Simulation summary

We ran PBEsol on Ca$_{3}$Ga$_{8}$ in Immm ((001) biaxial strain, ε = +1%) and found that its near-Fermi-level density of states (DOS, window half-width ≈ 0.4 eV) is 0.356 states/eV per atom, its strain energy is 1.614 meV atom⁻¹ and its mean in-plane stress (negative in compression) is 1.077 GPa.
When Nb2CN in P3m1 is calculated with PW91, the near-Fermi-level density of states (DOS, window half-width ≈ 0.4 eV) is 0.395 states/eV per atom.
When ZrTiSn$_{2}$S$_{8}$ in P2/m ((001) biaxial strain, ε = +1.6%) is calculated with LDA, the near-Fermi-level density of states (DOS, window half-width ≈ 0.4 eV) is 0.216 states/eV per atom.
When HfSn5O6 in P-6 is calculated with PBE, the near-Fermi-level density of states (DOS, window half-width ≈ 0.4 eV) is 0.175 states/eV per atom.
We ran PBE+SOC on TaMo$_{3}$Te$_{8}$ in P-6m2 (remark: doubtful) and found that its near-Fermi-level density of states (DOS, window half-width ≈ 0.4 eV) is 0.252 states/eV per atom.
When HfNb$_{2}$V$_{3}$N$_{6}$ in P3m1 (+2% uniaxial strain parallel to [11-20]) is calculated with PBE, the near-Fermi-level density of states (DOS, window half-width ≈ 0.4 eV) is 0.411 states/eV per atom, the strain energy is 5.332 meV atom⁻¹ and the uniaxial stress σ (positive in tension) is 8.915 GPa.
When Ta$_{2}$N$_{2}$PCl in Pc ((010) biaxial strain, ε = -2%) is calculated with PBE, the near-Fermi-level density of states (DOS, window half-width ≈ 0.4 eV) is 0.274 states/eV per atom, the strain energy is 10.84 meV atom⁻¹ and the mean in-plane stress (negative in compression) is -6.026 GPa.
We ran PBEsol on TaMnFe in Amm2 (-3% uniaxial strain parallel to [100]) and found that its near-Fermi-level density of states (DOS, window half-width ≈ 0.4 eV) is 1.299 states/eV per atom, its electron spin polarization in an energy window around E$_{F}$ is -2.16 %, its maximum local spin moment is 0.556 μB, its strain energy is 12.72 meV atom⁻¹ and its uniaxial stress σ (positive in tension) is -10.78 GPa.